Calculated properties

[GGA-PBE] tetragonal RuNiAl2 (110) (P4/mmm, no. 123), d_slab = 10.5 Å: density of states within about 0.2 eV of the Fermi level = 0.523 states/eV per atom
[GGA-PBEsol] η-AuSn4 (Ccce, no. 68): density of states within about 0.2 eV of the Fermi level = 0.442 states/eV per atom
[GGA-PBEsol] YMnSi (P4/nmm), (100) surface, 9.7 Å film: density of states within about 0.2 eV of the Fermi level = 0.840 states/eV per atom, spin polarisation near the Fermi level = -7.98 %, largest spin moment on one atom = 2.135 μB
[GGA-PBEsol] NbW2CN2 (C2), (100) surface, 6.1 Å film: density of states within about 0.2 eV of the Fermi level = 0.491 states/eV per atom